Q: What does DFT-r2SCAN give for Li2HfO3 [C2/c]?
A: The density is 6.69 g/cm³, the energy above competing phases is -23 meV/atom and the cohesive energy is 6.01 eV/atom.
Experimentally, Li2HfO3 (Cc) has a density of 6.54 g/cm³ (directly measured, not X-ray density).

Task: estimate the DFT-r2SCAN result for Al3BC [P63/mmc].
Answer: density 2.80 g/cm³, energy above competing phases 167 meV/atom, cohesive energy 4.95 eV/atom and states at Fermi level 0.11 per eV per atom

Q: What does r2SCAN+D3 give for trigonal VSb2I2 [P-3m1, No. 164]?
A: The density is 5.36 g/cm³ and the energy above competing phases is 35 meV/atom.

Q: What does DFT-r2SCAN give for tetragonal Ti2Zn5Al [I4/mmm, No. 139]?
A: The density is 6.37 g/cm³, the energy above competing phases is 0 meV/atom, the cohesive energy is 2.83 eV/atom and the states at Fermi level is 0.57 per eV per atom.

Q: What does DFT-r2SCAN give for monoclinic Y2Be2SiO7 [C2/c, No. 15]?
A: The density is 4.46 g/cm³, the energy above competing phases is 107 meV/atom and the cohesive energy is 6.71 eV/atom.
When Y2Be2SiO7 (P-421m) is measured, the density is 4280 kg/m³.

Task: estimate the DFT-r2SCAN result for monoclinic Pd3Sn2Ge [P2_1/c, No. 14].
Answer: density 9.49 g/cm³, energy above competing phases 4 meV/atom, cohesive energy 4.25 eV/atom and states at Fermi level 0.26 per eV per atom

Q: What does DFT-r2SCAN give for orthorhombic TaNbBC [Cmcm, No. 63]?
A: The density is 10.80 g/cm³, the energy above competing phases is 47 meV/atom, the cohesive energy is 7.78 eV/atom and the states at Fermi level is 0.30 per eV per atom.

Task: estimate the r2SCAN+rVV10 result for Cu2MgSiTeSe3 [Cm].
Answer: density 4.91 g/cm³, energy above competing phases 56 meV/atom and cohesive energy 3.72 eV/atom